First-principles data

| Crystal | Case | Functional | Remark | Result |
|---|---|---|---|---|
| initially bare GaN(10-10), after adsorbing 6.1 F per nm² | 0.99 nm² cell | r²SCAN+rVV10 | a rebuilt layer, which a real surface needn't reach | mean Bader charge before modification of surface Ga bonded to 1 F of the added atoms 1.62 e; mean atoms-in-molecules (AIM) Bader charge after the modification for surface Ga having 1 added F in its coordination shell 1.76 e; avg. Ga-N back bond length, surface before modification, intact bonds, surface Ga with 1 added F 1.909 Å; final mean length of surviving Ga–N back bonds at surface Ga coordinated by 1 added F 1.913 Å |
| reconstructed, initially bare β-Ga2O3(010) surface with 7.3 HBr/nm² adsorbed | 1.37 nm² surface cell | r²SCAN+rVV10 | a rebuilt layer, which a real surface needn't reach | mean q_Bader(Ga) before modification, lifted surface Ga bonded to 3 added Br atoms 1.88 e; mean q_Bader(Ga) after modification, lifted surface Ga bonded to 3 added Br atoms 1.52 e |
| F-doped monolayer MoS2, F substituting for S at 1.4 nm⁻² | 1.40 nm² surface cell | r²SCAN+rVV10 | - | mean Bader charge before modification of surface Mo bonded to 1 F of the added atoms 1.33 e; mean atoms-in-molecules (AIM) Bader charge after the modification for surface Mo having 1 added F in its coordination shell 1.35 e; avg. Mo-S back bond length, surface before modification, intact bonds, surface Mo with 1 added F 2.403 Å; final mean length of surviving Mo–S back bonds at surface Mo coordinated by 1 added F 2.387 Å |
| Mo(110) with 7.2 × 10¹⁴ F atoms/cm² adsorbed onto its 0.5 ML (2×1) phase of threefold-hollow O | 1.12 nm² surface cell | r²SCAN+rVV10 | a rebuilt layer, which a real surface needn't reach | mean Bader charge before modification of surface Mo bonded to 1 F of the added atoms 0.56 e; mean atoms-in-molecules (AIM) Bader charge after the modification for surface Mo having 1 added F in its coordination shell 0.89 e; mean length of the intact back bonds to Mo, O before the modification (surface Mo bonded to 1 F of the added atoms) 2.587 Å; mean length of the intact back bonds to Mo, O after the modification (surface Mo bonded to 1 F of the added atoms) 2.588 Å |
| (0001)-oriented α-Al2O3 with 7.3 HF/nm² adsorbed on a previously adsorbate-free surface | 1.37 nm² surface cell | r²SCAN+rVV10 | a rebuilt layer, which a real surface needn't reach | mean Bader charge before modification of surface O bonded to 1 H of the added atoms -1.71 e; mean atoms-in-molecules (AIM) Bader charge after the modification for surface O having 1 added H in its coordination shell -1.51 e; avg. O-Al back bond length, surface before modification, intact bonds, surface O with 1 added H 1.812 Å; final mean length of surviving O–Al back bonds at surface O coordinated by 1 added H 1.934 Å |
| initially bare AlN(10-10), after adsorbing 3.2 HF per nm² | 0.93 nm² cell | r²SCAN+rVV10 | - | mean Bader charge before modification of surface N bonded to 1 H of the added atoms -2.42 e; mean atoms-in-molecules (AIM) Bader charge after the modification for surface N having 1 added H in its coordination shell -2.07 e; avg. N-Al back bond length, surface before modification, intact bonds, surface N with 1 added H 1.804 Å; final mean length of surviving N–Al back bonds at surface N coordinated by 1 added H 1.888 Å |
| bare Cu(100) following chlorine adsorption, 15.8 × 10¹⁴ cm⁻² Cl added | 1.01 nm² surface cell | r²SCAN+rVV10 | a rebuilt layer, which a real surface needn't reach | mean q_Bader(Cu) before modification, lifted surface Cu bonded to 3 added Cl atoms -0.02 e; mean q_Bader(Cu) after modification, lifted surface Cu bonded to 3 added Cl atoms 0.67 e; mean Cu–Cu back-bond length before modification (intact bonds, lifted surface Cu bonded to 3 added Cl) 2.518 Å; average length of the intact Cu–Cu back bonds after surface modification, for a lifted surface Cu bonded to 3 added Cl 2.608 Å |
| β-phase Si3N4(0001) with 6.0 nm⁻² NH2 and 6.0 nm⁻² NH, with 2.0 nm⁻² NH2 exchanged for Cl | 1.50 nm² surface cell | r²SCAN+rVV10 | - | mean Bader charge before modification of surface Si bonded to 1 Cl of the added atoms 3.22 e; mean atoms-in-molecules (AIM) Bader charge after the modification for surface Si having 1 added Cl in its coordination shell 3.17 e; avg. Si-N back bond length, surface before modification, intact bonds, surface Si with 1 added Cl 1.724 Å; final mean length of surviving Si–N back bonds at surface Si coordinated by 1 added Cl 1.708 Å |
| bare Al(111) following hydrogen adsorption, 21.8 × 10¹⁴ cm⁻² H added | 0.83 nm² surface cell | r²SCAN+rVV10 | a rebuilt layer, which a real surface needn't reach | mean q_Bader(Al) before modification, lifted surface Al bonded to 6 added H atoms 0.01 e; mean q_Bader(Al) after modification, lifted surface Al bonded to 6 added H atoms 2.35 e; mean Al–Al back-bond length before modification (intact bonds, lifted surface Al bonded to 6 added H) 2.820 Å; average length of the intact Al–Al back bonds after surface modification, for a lifted surface Al bonded to 6 added H 3.070 Å |
| clean amorphous HfO2 surface after O-to-S exchange at 2.5 sites per nm² | 1.20 nm² surface cell | r²SCAN+rVV10 | a rebuilt layer, which a real surface needn't reach; one patch of a glass that a learned potential made | mean Bader charge before modification of surface Hf bonded to 1 S of the added atoms 2.68 e; mean atoms-in-molecules (AIM) Bader charge after the modification for surface Hf having 1 added S in its coordination shell 2.58 e; avg. Hf-O back bond length, surface before modification, intact bonds, surface Hf with 1 added S 2.144 Å; final mean length of surviving Hf–O back bonds at surface Hf coordinated by 1 added S 2.085 Å |
| F/c-TaN(100) (cubic phase) with 15.6 F atoms nm⁻² adsorbed on the originally clean surface | 0.77 nm² surface cell | r²SCAN+rVV10 | a rebuilt layer, which a real surface needn't reach; r2SCAN+rVV10's magnetism here may be an artefact; the slab may be too thin; the starting surface has a lower form | mean Bader charge before modification of surface Ta bonded to 1 F of the added atoms 1.94 e; mean atoms-in-molecules (AIM) Bader charge after the modification for surface Ta having 1 added F in its coordination shell 2.16 e; avg. Ta-N back bond length, surface before modification, intact bonds, surface Ta with 1 added F 2.191 Å; final mean length of surviving Ta–N back bonds at surface Ta coordinated by 1 added F 2.195 Å |
| initially bare monoclinic ZrO2 (-111) surface at a HBr coverage of 1.5 nm⁻² | 1.33 nm² surface cell | r²SCAN+rVV10 | - | mean Bader charge before modification of surface Zr bonded to 1 Br of the added atoms 2.65 e; mean atoms-in-molecules (AIM) Bader charge after the modification for surface Zr having 1 added Br in its coordination shell 2.63 e; avg. Zr-O back bond length, surface before modification, intact bonds, surface Zr with 1 added Br 2.115 Å; final mean length of surviving Zr–O back bonds at surface Zr coordinated by 1 added Br 2.163 Å |